Calculated properties

As measured, MoTe2 (P63/mmc) has a band gap of 1.0 eV (2H).
Task: estimate the rev-vdW-DF2 result for alpha-molybdenum ditelluride.
Answer: calculated widest gap near the Fermi level 0.696 eV and calculated gap between filled and empty levels 0.696 eV

Task: estimate the GGA-PBEsol result for CsK2HSe2O8 (Cm).
Answer: electron effective mass 0.60 electron masses